First-principles data

HISS predicts that a (100) thin film of FePd2Cu (about 8 Å thick ({110} on the underlying tetragonal axes), with Ag for the outermost Cu) (remark: doubtful: the cells may be in different spin or electronic states, so their differences needn't come from the stated change) has a magnetic moment of 0.98 μB per atom.
r²SCAN predicts that the (0001) facet of trigonal Fe9PtPd2 in P-3m1, No. 164 (19.1 Å film) has a magnetic moment of 2.28 μB per atom.
PBEsol+SOC predicts that the (100) facet of tetragonal YCo2Ga2 in I4/mmm, No. 139 (4.0 Å film) (remark: doubtful) has a magnetic moment of 0.24 μB per atom.
r²SCAN gives the (001) facet of tetragonal Ca4FeO5 in I4/m, No. 87 (9.4 Å film) a magnetic moment of 0.40 μB per atom.
HSE06 gives the (110) facet of tetragonal Pt3Ni5 in P4/mmm, No. 123 (9.4 Å film) a magnetic moment of 0.71 μB per atom.
vdW-DF2 predicts that LuVO3 in Pnma has a magnetic moment of 0.40 μB per atom.
HSE06 gives the (110) facet of tetragonal Co2NiCu2 in I4mm, No. 107 (6.9 Å film) (remark: doubtful: the cells may be in different spin or electronic states, so their differences needn't come from the stated change) a magnetic moment of 0.91 μB per atom.
TM gives orthorhombic ErSCl in Pmmn, No. 59 a magnetic moment of 1.00 μB per atom.